Computed values

formula & space group & functional & shear modulus μ [GPa] & Young modulus [GPa] \\
\hline
cubic tantalum monoxide (TaO) & Pm$\bar{3}$m, cubic & DFT (r2SCAN) & 180 & 446 \\
Lu3Sc & P63/mmc & DFT (r2SCAN) & 36 & 87 \\
Ca6AlCr3Si6O24 & C2/c & r²SCAN+U & 98 & 246 \\
tetragonal K$_2$HgSnSe$_4$ & I$\bar{4}$2m, tetragonal & r²SCAN+rVV10 & 15 & 38 \\